crystal & space group & system & functional & surface energy per unit area [J m-2] \\
\hline
CuB3S4(7 1 -3) & C2/m, monoclinic & - & r2SCAN meta-GGA & 0.6 \\
ErHg$_2$ & P6/mmm & (10-10) face & r2SCAN meta-GGA & 1.0 \\